{"compound": "triclinic C20H17ClN2O4", "space_group": "P1", "system": "at 8 gigapascals", "method": "r²SCAN+D3(BJ)", "remark": "doubtful", "average electron effective mass [m_0]": 3.20}
{"compound": "trigonal TiZr2SSe5", "space_group": "P3m1", "method": "SCAN+rVV10", "remark": "doubtful: the gap is so narrow that the bands may be inverted", "average electron effective mass [m_0]": 0.69}
{"compound": "rhombohedral Cs3MoO3H3", "space_group": "R3", "system": "lattice fixed to that of Cs3MoO3F3", "method": "DFT-HSE06", "average electron effective mass [m_0]": 0.99}
{"compound": "tetragonal Ba2GaO3Br", "space_group": "P4/nmm", "method": "DFT-r2SCAN", "average electron effective mass [m_0]": 0.37}